crystal; space group; case; theory; remark; lowest optical phonon at the zone centre (negative if imaginary) [cm⁻¹]
MnCrCaP₂; #119; ε_biax = -3% in the (100) plane; r2SCAN meta-GGA; doubtful; 162.3